DFT results

PBEsol ΔSCF on r2SCAN+rVV10 geometries run on p(2×2) asymmetric-dimer phase of clean Si₀.₅Ge₀.₅(100), N atom (bonded to 2 C and Hf; one of 2 alike) of intact adsorbed HfCp(NMe2)3, coverage 0.82 per nm² (remark: not checked against measurements; one random arrangement of the alloy; partly dissociated, with a bond stretched by over 18%; at best metastable, as a reacted form is lower) finished: nitrogen 1s core-electron binding-energy shift relative to N bonded to 2 C and Hf in gaseous HfCp(NMe2)3, averaged over 3 such atoms = -0.35 eV
HSE06 hybrid DFT run on N_O near the SiO₂/Al₀.₂₅Ga₀.₇₅N polar-face interfaces, 1.2 Å into the amorphous SiO2 from interface 2, the N face, (000-1), of Al0.25Ga0.75N against SiO2, at a site bonded to 2 Si (remark: one site in one model; includes a wider rearrangement of the stack; not converged with the cell's size; this method missed its lab check) finished: (+2/+1) charge transition level above the VBM of Al₀.₂₅Ga₀.₇₅N = 0.58 eV, CTL (+2/+1) depth below the Al₀.₂₅Ga₀.₇₅N CBM = 3.14 eV, ε(+2/+1) − E_VBM, a-SiO₂ = 1.44 eV, separation between the amorphous SiO₂ conduction-band edge and the +2/+1 trap level, EC − Et = 6.04 eV, (+1/-1) charge transition level above the VBM of Al₀.₂₅Ga₀.₇₅N = 2.39 eV, CTL (+1/-1) depth below the Al₀.₂₅Ga₀.₇₅N CBM = 1.33 eV
r2SCAN-D4//ωB97X-D3(BJ) run on gas-phase ligand exchange NiH(tmeda)Cl + AlH3 → NiH2(tmeda) + AlH2Cl, tmeda: tetramethylethylenediamine (remark: not checked against measurements; a ground state's spin is unsure) finished: molar reaction enthalpy ΔrH at T = 298 K = -42.6 kJ mol⁻¹
ωB97M-V//ωB97X-D3(BJ) run on gas-phase dissociative ionization e⁻ + Hf(GeH3)(NMe2)3 → Hf(NMe2)3 + GeH3⁺ + 2 e⁻ (remark: not checked against measurements) finished: thermodynamic energy threshold E_thr at 0 K = 11.09 eV
PBEsol ΔSCF on r2SCAN geometries run on HfZrO4 (space group Pc), La on Zr's site next to interstitial H, polar orthorhombic phase, Hf and Zr in alternate (001) planes, charge 0, atom: Hf with 7 O at 2.02 to 2.29 Å, 3.8 Å from the defect (remark: such values missed their lab check, which had only other elements; the frozen core may make Hf's shifts 10 to 20% too large) finished: Hf 4f core-level binding energy shift from the defect-free crystal = -0.15 eV
r2SCAN meta-GGA run on monoclinic ZrO₂, rhodium on the zirconium site finished: Bader charge on Rh for defect charge state q = -5 = -0.10 e
HISS run on sapphire (Al₂O₃), oxygen vacancy adjacent to carbon on the aluminum site, net spin 1 μB at charge -2 and 0 μB at charge -3, in a metastable form at charge -2 (remark: it has rearranged away from the named sites; the same atoms are lower as another defect; one charge is never the lowest (negative U); a lower electronic state was found; such values missed their lab check) finished: Franck–Condon relaxation energy in charge state -3 after a vertical transition from charge state -2 = 5.21 eV
r2SCAN with half a core hole run on amorphous In-Ga-Zn-O (In:Ga:Zn = 3:2:1), O atom (of a hydroxyl; neighbours Ga at 1.99 Å (which has 5 O), In at 2.25 Å (6 O), In at 2.28 Å (6 O); H at 1.008 Å; 1.01 Å from the defect) at interstitial H (charge +1; as a hydroxyl; nearest metals In at 2.6 Å, In at 2.6 Å, Ga at 2.6 Å, Ga at 2.7 Å and In at 3.0 Å), 1 eV broadening, energy scale calibrated to ZnO's measured peak (remark: such values missed their lab check; a learned potential made the glass) finished: photon energy at which the O K-edge absorption cross section first reaches 0.25 Mb = 533.13 eV, spectral centroid Ec of the oxygen K-edge absorption in the range 528 to 548 eV = 540.24 eV, E_peak (O K-edge XAS, peak 1 of 2) = 535.4 eV, O K-edge absorption peak energy (2nd of 2 peaks) = 541.1 eV